First-principles data

r2SCAN meta-GGA run on (110) SnHfS3Se surface in Imm2, d_slab = 10.4 Å finished: E_surf = 0.40 J/m²
DFT (PBEsol) run on (001) Ti2Ge surface in I4/mmm, d_slab = 7.1 Å finished: E_surf = 1.79 J/m²